Computed values

GaN, Tc substituting for Ga, charge +1, spin 1/2, about Cs symmetry, nucleus: Ga with 4 N at 1.93 to 1.98 Å, 3.15 Å from the atom with the most spin, mean of 4 alike; r²SCAN on HSE06 geometries (remark: the isotropic part lacks core polarization; in a test radical the isotropic part was over 25% off the all-electron value); isotropic ⁶⁹Ga hyperfine coupling a: 24.2 MHz; axial ⁶⁹Ga hyperfine coupling b (A∥ = a + 2b): 2.00 MHz